DFT results

formula	space group	theory	result
VTiSiGe	Cmm2	r2SCAN	mean density of states in a window of roughly ±0.2 eV centred on E<sub>F</sub> 0.596 states/eV per atom; avg. Fermi velocity v<sub>F</sub> 3.295 10⁵ m/s; direction-averaged ω<sub>p</sub> 4.559 eV; orientation-averaged ρλ product 10.32 10⁻¹⁶ Ω m²
D022 tantalum trialuminide	-	PBEsol	mean density of states in a window of roughly ±0.2 eV centred on E<sub>F</sub> 0.157 states/eV per atom; avg. Fermi velocity v<sub>F</sub> 3.499 10⁵ m/s; direction-averaged ω<sub>p</sub> 1.980 eV; Drude ħω_p (ab-plane component) 1.931 eV; ω<sub>p</sub> ∥ c 2.073 eV; orientation-averaged ρλ product 50.06 10⁻¹⁶ Ω m²